melt-quenched amorphous GeAsSe (atomic ratio Ge:As:Se = 40:26:34) by r2SCAN+rVV10 (remark: a learned potential made the glass) -> density 4.77 g/cm³
melt-quenched amorphous Si–Ba–O–N (27.4 at.% Si, 16.1 at.% Ba, 27.7 at.% O and 28.8 at.% N) by r2SCAN+rVV10 (remark: a learned potential made the glass) -> density 4.09 g/cm³
melt-quenched amorphous Si–Ca–O–N (28.8 at.% Si, 9.6 at.% Ca, 50.5 at.% O and 11.1 at.% N) by r2SCAN+rVV10 (remark: a learned potential made the glass; this method failed its lab check; its conductivities tend to be low) -> Allen-Feldman thermal conductivity at 300 K 0.879 W/(m K), thermal diffusivity at 300 K 0.453 mm²/s
melt-quenched amorphous La₃₁.₇Hf₆.₉O₆₁.₄ by r2SCAN+rVV10 (remark: a learned potential made the glass; this method failed its lab check; its conductivities tend to be low) -> Allen-Feldman thermal conductivity (100 K) 0.441 W/(m K), Allen-Feldman thermal conductivity (150 K) 0.570 W/(m K), Allen-Feldman thermal conductivity (200 K) 0.653 W/(m K), Allen-Feldman thermal conductivity (250 K) 0.706 W/(m K), Allen-Feldman thermal conductivity (400 K) 0.781 W/(m K), Allen-Feldman thermal conductivity (500 K) 0.802 W/(m K)
amorphous Pb36Zr34Al30 oxide by r2SCAN+rVV10 (remark: a learned potential made the glass) -> density 6.14 g/cm³
amorphous Ge16Se57S27 by r2SCAN+rVV10 (remark: a learned potential made the glass; this method failed its lab check; its conductivities tend to be low) -> Allen-Feldman thermal conductivity (100 K) 0.116 W/(m K), Allen-Feldman thermal conductivity (150 K) 0.123 W/(m K), Allen-Feldman thermal conductivity (200 K) 0.126 W/(m K), Allen-Feldman thermal conductivity (250 K) 0.127 W/(m K), Allen-Feldman thermal conductivity (400 K) 0.129 W/(m K), Allen-Feldman thermal conductivity (500 K) 0.129 W/(m K)
melt-quenched amorphous Ge₁₅.₄Ta₁₅.₄O₆₉.₂ by r2SCAN+rVV10 (remark: a learned potential made the glass) -> mean Born charge (Ge) 3.74 e, mean Born charge (O) -2.13 e, mean Born charge (Ta) 5.81 e
amorphous Si83Al17 oxide by a learned potential -> density 2.255 g/cm³, number density 67.631 atoms/nm³, mean coordination of the cations 4.010